1. amorphous oxide of In and Zn in the atomic ratio 1:1, In atom (bonded to 6 O; 2.58 Å from the defect) at an O vacancy holding two H (charge +2; as one H on metal and a hydroxyl; the missing O was bonded to 2 In and 1 Zn; nearest metals Zn at 1.9 Å, In at 2.0 Å, In at 2.3 Å, In at 3.2 Å and In at 3.4 Å): LAK on r²SCAN geometries (remark: such values missed their lab check, which had only other elements; a learned potential made the glass) ¹¹⁵In quadrupole coupling C_Q (eQV_zz/h) -128 MHz
2. amorphous oxide of In and Zn in the atomic ratio 1:3, In atom (bonded to 6 O; 2.28 Å from the defect) at an O vacancy holding one H (charge -1; as H on metal; the missing O was bonded to 2 In and 2 Zn; nearest metals Zn at 1.8 Å, In at 2.0 Å, In at 2.3 Å, Zn at 2.4 Å and Zn at 3.3 Å): r2SCAN meta-GGA (remark: such values missed their lab check, which had only other elements; a learned potential made the glass; it may ionize in a larger cell; metals trap two of the electrons, and in HSE06 such forms are almost never as stable as charge +1) ¹¹⁵In quadrupole coupling C_Q (eQV_zz/h) 211 MHz, electric field gradient asymmetry parameter 0.81